| Crystal | Symmetry | Case | Method | Remark | Result |
|---|---|---|---|---|---|
| IrSi | Pnma | Ag migration by the interstitial mechanism, axes b < a < c | optB86b-vdW on r2SCAN geometries | not checked against measurements | activation energy for migration in the [010] direction 1.41 eV; migration energy for three-dimensional diffusion 2.18 eV; dissolution energy of Ag at the rate-limiting saddle point (reference: bulk silver) 4.10 eV; energy of the true interstitial relative to the lowest-energy configuration, in which it occupies a host site 1.19 eV; activation energy for migration as a true interstitial, with no stop on a host atom's site 2.05 eV |
| parallel bilayer of H-WTe2 on SnS2 sliding from AbC AbA to AbC BcB stacking | - | bottom-up stacking notation, uppercase anions, strained into a commensurate 1×1 cell | DFT (LDA) | not checked against measurements; rough, as the gap is nearly or fully closed | change in the potential step ΔV = V(vacuum above) − V(vacuum below) 27.6 mV; switchable 2D polarization (half the absolute change in out-of-plane dipole moment per unit area) 0.122 pC/m; sliding barrier (out of AbC BcB stacking) 35.06 meV per unit cell; sliding barrier per area (out of AbC BcB stacking) 3.231 meV/Å²; sliding barrier (out of AbC AbA stacking) 17.52 meV per unit cell; peak interlayer shear stress (out of AbC BcB stacking) 738 MPa |
| BaZrO3 (perovskite, 8 f.u.) with Ta-for-Zr substitution (×2) and Ba vacancy (×1) | - | stress-free R-3m structure, most stable ordering found, pseudocubic frame with a ≤ b ≤ c | r2SCAN+rVV10 | not checked against measurements | unit cell parameter a 4.149 Å; lattice parameter b 4.149 Å; length of lattice vector c 4.149 Å; volume per formula unit 71.42 Å3; average bond angle at the anions bridging octahedra 175.0 deg; greatest deviation of any interaxial angle from 90° 0.2 deg |
| the transition state for diffusion of O into the Si-terminated MnP-type RhSi(011) surface | - | axes b < a < c, the most weakly bound atom of an adsorbed layer of 5.1 O atoms/nm² (4 per cell), with the others left on the surface, between its most stable site on the surface and that up to 2.15 Å deep | rev-vdW-DF2 | the saddle leads to a state with a displaced host atom | height of the oxygen atom over the uppermost atoms of the pristine surface -0.49 Å; shortest O–Si distance 1.66 Å; shortest O–Rh distance 1.99 Å; distance from O to its nearest O neighbor in the adlayer 2.57 Å; net charge on oxygen (Bader partitioning) -1.22 e |
| beta-gallia | No. 12 | point defect Se_{O}, O site, CN = 4 (Ga), d_avg = 2.01 Å, M = 1 μB (q = +5), 0 μB (q = +4) | DD-r2SCAN | it has rearranged away from the named sites; one charge is never the lowest (negative U); an unsure charge correction | E(4+/5+) - E_VBM 1.20 eV; E_CBM - E(4+/5+) 4.34 eV |
| Nb(110) (clean surface) | - | ordered monolayer of the thiol C6H6S (R-SH → RS* + ½ H2, R = phenyl), 3.72 molecules/nm², 2 per cell | optB88-vdW on rev-vdW-DF2 geometries | this kind of calculation missed its lab check; such changes were mostly too negative; noisy by about 0.05 eV; a ring has leant over, and binds through its carbons | ΔΦ -1.56 eV |
| gas-phase dissociation Ru(vtms)(CO)3⁺ → Ru(CO)3 + SiMe3(vinyl)⁺ | - | vtms: vinyltrimethylsilane | ωB97M-V//ωB97X-D3(BJ) | not checked against measurements | D(0 K) 4.02 eV |
| rhombohedral lanthanum aluminum oxide | No. 167 | point defect V_{Al}, total magnetic moment 2 μB for q = +1 and 1 μB for q = 0, metastable configuration at q = 0 | hybrid DFT (HSE06) | the same atoms are lower as another defect; the carrier changes its orbital on the way; from an extrapolated curve; such barriers missed their lab check, and real ones can be far lower | ΔE_b for electron capture, q = +1 (classical, from potential energy curves along the configuration coordinate) 1.72 eV; ΔE_b for hole capture, q = 0 (classical, from potential energy curves along the configuration coordinate) 0.04 eV |
| gaseous GeHF2Cl | - | name: chlorodifluorogermane | G0W0@ωB97X-D3(BJ)//ωB97X-D3(BJ) | - | ionisation energy of occupied level 1, counted from the highest, degenerate levels grouped 12.9 eV; ionisation energy of occupied level 2, counted from the highest, degenerate levels grouped 13.0 eV; ionisation energy of occupied level 3, counted from the highest, degenerate levels grouped 13.9 eV; ionisation energy of occupied level 4, counted from the highest, degenerate levels grouped 15.2 eV; ionisation energy of occupied level 5, counted from the highest, degenerate levels grouped 15.2 eV; ionisation energy of occupied level 6, counted from the highest, degenerate levels grouped 15.5 eV |
| phosphosilicate glass with one P to eight Si (modelled as Si32P4O74) | - | reaction P=O + H2 → P(H)-OH of one molecule with one P=O bond, at one 1.45 Å bond picked as typical, with the attacked P bonded to O at 1.45, O at 1.57, O at 1.57 and O at 1.58 Å, and the double bond's O to 1 P, before the molecule comes | r2SCAN+rVV10 | the glass is a bond-switching model | Bader charge on the attacked P atom 3.76 e; q_Bader(double-bond O) -1.47 e |
| the aqueous conversion of [Ru(C2H7NO)2(H2O)2]²⁺ (octahedral, singlet, ligand bound by 2 alcohol OH and 2 amine N, protonated at coordinated alcohol O ×2) to [Ru(C2H7NO)2(H2O)3]²⁺ (octahedral, singlet, ligand bound by 1 alcohol OH and 2 amine N, protonated at alcohol O and coordinated alcohol O) | - | balanced by liquid water; ligand, in any protonation state: ethanolamine | PBE0-D3(BJ)/SMD//B3LYP-D4 with no outer waters | not checked against measurements | standard ΔG at 25 °C 13.6 kJ mol⁻¹ |
| reaction of aqueous NH2O⁻ with Si(OSiH3)(SiH3)2-H (a cluster model of the native oxide on silicon) that breaks the Si-H bond | - | 3 extra explicit H2O, [etchant] = 1 M, associative pathway | LC-ωPBE-D3(BJ)/SMD//B3LYP-D4 | this method missed its lab check; the change with temperature is unreliable | log10 of the per-bond transition state theory rate in s⁻¹ at 80 °C in 1 M etchant 2.9 |